Simulation summary

r2SCAN+rVV10 gives phosphorus replacing sulfur in MoSTe in #62 (1/8 substitution) (remark: doubtful: the moment doesn't fit the electron count, so bands are partly filled on this k-mesh) a net spin moment of the cell of 0.774 μB and a largest spin moment on one atom of 0.182 μB. r2SCAN+D3(BJ)-ATM predicts that carbon replacing arsenic (site 1 of 2) in RuAsSe in #4 (1/12 substitution) has a net spin moment of the cell of 1 μB and a largest spin moment on one atom of 0.268 μB. HISS predicts that P substituting for Se (site 3 of 7) in Ga8TeSe7 in P1 (1 in 14) (remark: doubtful) has a net spin moment of the cell of 0.500 μB and a largest spin moment on one atom of 0.163 μB. HSE06 gives a neutral Co vacancy (next to 8 Co and 4 Pd) in Co3Pd in P4/mmm (32-atom cell) (remark: doubtful: the run may have ended in a false, metastable or unconverged electronic or spin state) a net spin moment of the cell of 50.07 μB and a largest spin moment on one atom of 2.316 μB. PBEsol predicts that neutral antimony on the indium site (next to 4 Sb) in In₃Al₃PSb₅ in #156 (supercell of 36 atoms) (remark: doubtful) has a net spin moment of the cell of 0.105 μB and a largest spin moment on one atom of 0.017 μB. HSE06 predicts that silicon replacing arsenic (site 3 of 3) in Al₇N₂As₅ in #8 (1/10 substitution) (remark: doubtful) has a net spin moment of the cell of 0.000 μB and a largest spin moment on one atom of 0.056 μB. HSE06 predicts that C substituting for N in Co3GaN in R-3m (1 in 7) (remark: doubtful: the cells may be in different spin or electronic states, so their differences needn't come from the stated change) has a net spin moment of the cell of 26.97 μB and a largest spin moment on one atom of 1.467 μB. r2SCAN predicts that chromium replacing vanadium (site 1 of 2) in Cs₂NaVF₆ in #166 (1/4 substitution) has a net spin moment of the cell of 9 μB and a largest spin moment on one atom of 2.561 μB.